Calculated properties

(111) face of bare aluminum, ordered monolayer of the phosphonic acid C4H11O3P (R-PO(OH)2 → RPO3* + H2, R = butyl), 4.15 molecules per nm², 2 per cell by rev-vdW-DF2 (remark: not checked against measurements) => bare-surface work function Φ_0 4.23 eV